Computed values

According to transition-state theory on RPBE//r2SCAN+rVV10, the etch step (*Si)2(*SiF)GeF + HF(g) → (*Si)2GeF2 + *SiHF (HF breaking the Ge-Si dimer bond; Ge in place of the reacting Si atom) on Si(100) 2×1 with both atoms of every dimer bearing one F (cell area 1.18 nm²) (remark: r2SCAN+rVV10 missed its lab check on barriers) has a lg(r/s⁻¹) per free surface site at 25 °C, starting from the gas at a pressure of 1 Torr of -21.6, a lg(r/s⁻¹) per free surface site at 250 °C, starting from the gas at a pressure of 1 Torr of -11.0 and a lg(r/s⁻¹) per free surface site at 600 °C, starting from the gas at a pressure of 1 Torr of -5.2.
According to transition-state theory on HSE06-D3(BJ)//r2SCAN+rVV10 with a CCSD(T) cluster correction, the etch step (*O)SiF3 + H2S(g) → *OH + SiF3(SH)(g) (H2S breaking the last Si-O back bond; once the site has reacted with 1 HF) on α-quartz SiO2(0001) with 9.7 geminal silanols per nm² (1.44 nm² cell) (remark: r2SCAN+rVV10 missed its lab check on barriers) has a log10 of the rate of passage through the TS in s⁻¹ per free site from the gas-phase reactant at 1 Torr and 25 °C of -29.7, a log10 of the rate of passage through the TS in s⁻¹ per free site from the gas-phase reactant at 1 Torr and 250 °C of -16.6, a log10 of the rate of passage through the TS in s⁻¹ per free site from the gas-phase reactant at 1 Torr and 600 °C of -9.4, a log10 k (k in s⁻¹, reaction from the adsorbed state, 25 °C) of -26.0, a log10 k (k in s⁻¹, reaction from the adsorbed state, 250 °C) of -10.3 and a log10 k (k in s⁻¹, reaction from the adsorbed state, 600 °C) of -1.9.